crystal  symmetry  case  measured  theory  remark  result
tetragonal H2LiN  -  neutral N monovacancy (V_N), relative to the pure elements, supercell of 32 atoms  -  DFT (r2SCAN)  doubtful: it includes the strain energy of another functional's geometry  formation energy 3.39 eV
silver  C2/m  (100)-oriented surface, 5.9 Å thick  Ag (Fm-3m): mean surface energy = 1.14 J/m²  DFT-PBEsol  doubtful: it includes the strain energy of another functional's geometry  surface energy 1.18 J/m²
Ge7Si4Sn  P3m1  -  -  DFT (LDA)  -  bulk modulus 73 GPa
In3NiPd  P3m1  -  -  PET-OMat-S (machine-learned potential)  -  lowest optical phonon at the zone centre (negative if imaginary) 87.59 cm⁻¹
MoAg  P21/m  W substituting for Mo, 1 in 16  -  DFT-PBEsol  -  substitution energy 0.22 eV
Al2As3In  Imm2  (010)-oriented surface, 18.7 Å thick  -  PET-OMat-S (machine-learned potential)  -  surface energy 0.69 J/m²
CdMgSTe  Cm  -  -  DFT-PBE  -  energy of mixing from MgCdS2 and MgCdTe2 in the P3m1 structure 30.75 meV/atom
ordered Sc0.8Al0.2N  Immm  (010)-oriented surface, 6.7 Å thick  -  DFT-PBEsol  -  surface energy 1.28 J/m²
ordered Sn0.375Si0.625  P1  neutral Si on the Sn site (Si_Sn) (next to 2 Si and 2 Sn), 32-atom simulation cell, Si-rich chemical potentials  -  PET-OMat-S (machine-learned potential)  -  formation energy 0.09 eV
Li3Zn2SbO6  C2/m  -  -  DFT-PBE  -  volume 10.0 Å³ per atom
Cd4SSe2Te  Amm2  -  -  PET-OMat-S (machine-learned potential)  -  transverse speed of sound in a polycrystal 1.652 km/s; elastic Debye temperature 177.0 K
ordered Hf0.4Ti0.6N  I4/mmm  neutral N monovacancy (V_N) (next to 5 Hf and 1 Ti), relative to the pure elements, supercell of 50 atoms  -  DFT-PBEsol  -  formation energy 3.27 eV
Al2NiRu  P4/mmm  (110)-oriented surface, 8.4 Å thick  -  DFT-PBE  -  work function 4.93 eV
As2CsFe2  I4/mmm  (101)-oriented surface, 10.8 Å thick  -  DFT (r2SCAN)  doubtful: it includes the strain energy of another functional's geometry  surface energy 0.57 J/m²
TiSnS4  Imma  -  -  PET-OMat-S+D3(BJ) (machine-learned potential)  -  formation energy -0.91 eV per atom
cubic boron arsenide  F-43m  (110)-oriented surface, 10.2 Å thick  -  DFT (LDA)  doubtful: it includes the strain energy of another functional's geometry  surface energy 1.82 J/m²
AlCd2NbS6  R3  -  -  vdW-DF-cx  -  calculated widest gap near the Fermi level 0.845 eV; calculated gap between filled and empty levels 0.845 eV
C2CrTi  R-3m  -  -  optB86b-vdW  -  density of states within about 0.2 eV of the Fermi level 0.497 states/eV per atom; mean Fermi velocity 2.821 10⁵ m/s
zinc metastannate  C2/m  (001)-oriented surface, 18.0 Å thick  -  SevenNet-0 (machine-learned potential)  -  surface energy 0.56 J/m²
ruthenium dioxide  P42/mnm  (001)-oriented surface, 15.5 Å thick  -  DFT-PBEsol  -  mean distance to the nearest neighbour 1.906 Å; distance between the film's outermost nuclei 13.76 Å; shortest distance between two atoms 1.822 Å
Si4TaW  Cmmm  -  -  SevenNet-l3i5 (machine-learned potential)  -  formation energy -0.37 eV per atom
Ba3O9Ti2Zr  P-3m1  neutral Ba monovacancy (V_Ba) (site 2 of 2), relative to the pure elements, supercell of 30 atoms  -  MACE-MPA-0 (machine-learned potential)  -  formation energy 7.87 eV
ordered Mg0.875Zn0.125O  Cmmm  -  -  RPBE  -  calculated widest gap near the Fermi level 3.933 eV; calculated gap between filled and empty levels 3.933 eV
Sc2Se2Te  R-3m  sheet, 1 layer  -  hybrid DFT (HSE06)  -  ionization energy 6.25 eV
rock-salt ZnO  Fm-3m  (110) surface, 12.1 Å film  bulk ZnO (wurtzite, P63mc): band gap = 3.37 eV (bulk)  hybrid DFT (HSE06)  -  calculated smallest direct gap 1.647 eV
Bi3SSb3Se2Te6  Cm  -  -  DFT (LDA)  -  volume 29.7 Å³ per atom
MnPtSe4  -  sheet  -  DFT-PBE  -  electron affinity 5.07 eV
Al2LiNi  Fm-3m  (110)-oriented surface, 6.2 Å thick  -  DFT-PBE  -  surface energy 1.23 J/m²
Al4CuRu  I422  neutral Al monovacancy (V_Al), 24 atoms/cell  -  vdW-DF-cx  -  density of states within about 0.4 eV of the Fermi level 0.464 states/eV per atom
silica  C2  neutral O monovacancy (V_O) (site 3 of 5), 24-atom simulation cell, O-rich chemical potentials  -  DFT (r2SCAN)  doubtful: it includes the strain energy of another functional's geometry  formation energy 5.94 eV
Sn2AsBr  Pmn21  sheet, 2 layers  -  SCAN  -  calculated band gap 0.49 eV
WZ indium phosphide  -  (11-20)-oriented surface, 4.2 Å thick  InP (F-43m): electron affinity = 4.35 eV  vdW-DF-cx  -  electron affinity 3.52 eV